[r²SCAN] orthorhombic CaLaAgSe2S(001) surface (#63): surface formation energy = 0.6 J m-2
[r²SCAN] CuAu-ordered Ga0.5Al0.5N, temperature: 300, grain: 20: highest principal lattice thermal conductivity (LTC) at 300 K from an r2SCAN phonon BTE calculation = 158.49 W/m·K, isotope-pure κ_ph at T = 300 K, averaged over directions (BTE, r2SCAN) = 154.77 W/m·K, Γ_4ph/Γ_total of heat-carrying phonons at 300 K (r2SCAN, BTE) = 2.0 %, cutoff MFP giving half of the total lattice thermal conductivity at 300 K by the BTE with the r2SCAN meta-GGA = 326.2 nm, κ_lat along the a axis at 300 K from the phonon Boltzmann equation in r2SCAN = 158.49 W/m·K, phonon thermal conductivity along b at 300 K from r²SCAN Boltzmann transport calculations = 158.49 W/m·K
[r2SCAN+U] orthorhombic Ni2PdO4 (#65): enthalpy of formation = -1.0 eV atom⁻¹
[AMSET without the carriers' screening of phonons (r2SCAN's bands fitted to HSE06's, with spin-orbit coupling)] Ag2HgSiTe4 (I-4), temperature: 300, bands: hse06, carriers: electrons, doping: 19: AMSET electron drift mobility at T = 300 K = 609 cm²/Vs, second-best-axis μ_n at 300 K computed with AMSET = 608 cm²/Vs, Fröhlich scattering fraction for electrons in the impurity-free crystal at 300 K = 97 %, polar optical phonon scattering rate of electrons in the pure crystal at 300 K = 28.1 per ps, electron mobility at n = 10¹⁹ cm⁻³ and 300 K (AMSET) = 353 cm²/Vs, n-type electrical conductivity from AMSET at a carrier density of 10¹⁹ cm⁻³ and T = 300 K = 566 S/cm
[r2SCAN+rVV10] B6As (R-3m): net magnetic moment μ = 0.0 μ_B/atom
[r²SCAN] GeWO5 (I-4): ρ = 6.64 g cm⁻³, signed distance to the hull of all other phases (positive above) = 132 meV per atom, cohesive energy = 5.69 eV atom⁻¹
[PBEsol] tetragonal SrCa4Se3 (#107): mean atomic volume = 31 Å^3/atom
[r²SCAN] rhombohedral ordered LuInTe1.6Se0.4(0001) surface (#166) (remark: may be polar): surface formation energy = 0.5 J m-2